First-principles data

| Compound | Case | Theory | Remark | Result |
|---|---|---|---|---|
| wurtzite GaN alloyed with Zn and Ge at 25% and 25% of the cation sites, respectively | zero stress, single Ga₂₄Zn₁₂Ge₁₂N₄₈ SQS, homogeneous polarization switching via the nonpolar h-BN-like phase | HSE06 on r2SCAN+rVV10 geometries | - | computed VBM–CBM gap (at the transition state) 1.64 eV |
| polar o-Hf₀.₅Zr₀.₅O₂ co-doped on the cation sublattice with Mg (3.12%) and W (3.12%) | zero stress, single Hf₁₅Zr₁₅MgWO₆₄ SQS, lowest-energy unconstrained switching path found, 32 f.u. reversed | HSE06 on r2SCAN+rVV10 geometries | - | computed VBM–CBM gap (at the transition state) 4.20 eV |
| wurtzite ZnO doped with 8.33% Be on the cation sites | (0001) film, -1% biaxial strain, Zn₄₄Be₄O₄₈ SQS cell, homogeneous polarization switching via the h-BN-like structure | HSE06 on r2SCAN+rVV10 geometries | - | computed VBM–CBM gap (at the transition state) 2.99 eV |
| wurtzite AlN alloyed with Li and Hf at 4.17% and 8.33% of the cation sites, respectively | 0 GPa, Al₄₂Hf₄Li₂N₄₈ quasirandom supercell, single configuration | HSE06 on r2SCAN+rVV10 geometries | this method missed its lab check | computed VBM–CBM gap (counting any defect levels) 4.30 eV |
| layered hexagonal (held flat) ZnO with Ca on 25% of the cation sites | clamped to the wurtzite phase's (0001) plane at -3% biaxial strain, one quasi-random Zn36Ca12O48 cell | PBEsol | the same calculation in HSE06 missed its lab check | computed VBM–CBM gap (counting any defect levels) 1.29 eV |
| non-polar orthorhombic (Pbcn) ZrO2 with N on 3.12% of the anion sites and Cl on 3.12% of the anion sites | stress-free, Zr32O60N2Cl2 cell | HSE06 on r2SCAN+rVV10 geometries | not checked against measurements | computed VBM–CBM gap (counting any defect levels) 5.35 eV |
| Ga-doped rock-salt MgO (2 Ga replacing Mg, 1 Mg vacancy, 16 formula units) | lowest-energy config. found, stress = 0, SG I4/mmm | DD-PBE0 on r2SCAN+rVV10 geometries | not checked against measurements | computed VBM–CBM gap 7.25 eV |
| neodymium-doped o-HfO₂ (Pbcn), dopant content 6.25% of cation sites, compensating oxygen-vacancy content 1.56% of oxygen sites | lattice-matched to the polar phase's (001) plane under -2% biaxial strain, own minimum-energy orientation, cation disorder from a single Hf₃₀Nd₂O₆₃ SQS | r2SCAN+rVV10 | not checked against measurements; 4f levels left out | computed VBM–CBM gap (counting any defect levels) 3.81 eV |